4H-silicon carbide in #186, La substitutional on C (La_C), 4H polytype, hexagonal (h) C site, charge +2, 1 unpaired electron, La relaxed off the site, no free-carrier scattering, 1e20 defects/cm³, averaged over directions by HSE06 (partly with r2SCAN force constants) + T-matrix and Boltzmann transport (remark: the same calculation in r2SCAN missed its lab check on dopants that give free carriers; the defect's scattering is probably a little low; leaves out scattering by the defect's spin or reorientation; from a small supercell, whose images affect the defect strongly) -> κ_lat at 300 K with the defect modeled as a pure force-constant perturbation 201 W m-1 K-1
gallium nitride, Fe interstitial (Fe_i), charge +1, 3 unpaired electrons, no free-carrier scattering, averaged over directions by HSE06 (partly with r2SCAN force constants) + T-matrix and Boltzmann transport (remark: the same calculation in r2SCAN missed its lab check on dopants that give free carriers; the defect's scattering is probably a little low; leaves out scattering by the defect's spin or reorientation) -> kL (300 K, defect conc. 1e17 cm⁻³) 238 W m-1 K-1, lattice thermal conductivity at 300 K for a defect concentration of 1 × 10¹⁸ cm⁻³ 234 W m-1 K-1, κL at 300 K with 1 × 10¹⁹ defects/cm³ 203 W m-1 K-1, κph (T = 300 K, N_def = 1 × 10²⁰ cm⁻³) 114 W m-1 K-1, lattice thermal conductivity at 300 K for a defect concentration of 1 × 10²¹ cm⁻³ 42.8 W m-1 K-1